transition-state theory on HSE06-D3(BJ)//r2SCAN+rVV10 predicts that the reaction O-Fe(C5H5)* + H2S → O-Fe(SH)* + CpH (co-reactant's ligand exchange; following O-H* + FeCp2 → O-Fe(C5H5)* + CpH; the grafted Fe is bonded to one O and one OH of the surface) on α-cristobalite SiO2(101) with 4.9 single silanols per nm² (1.63 nm² cell) (remark: r2SCAN+rVV10 missed its lab check on barriers; the products lie above the transition state) has a log10 r (r in s⁻¹ per free site), from the gas phase at 1 Torr and 100 °C of 2.5, a log10 r (r in s⁻¹ per free site), from the gas phase at 1 Torr and 200 °C of 2.4, a log10 r (r in s⁻¹ per free site), from the gas phase at 1 Torr and 300 °C of 2.4, a log10 r (r in s⁻¹ per free site), from the gas phase at 1 Torr and 400 °C of 2.4, a log10 of the rate constant in s⁻¹ from the adsorbed state at 100 °C of 6.5 and a log10 of the rate constant in s⁻¹ from the adsorbed state at 200 °C of 7.8.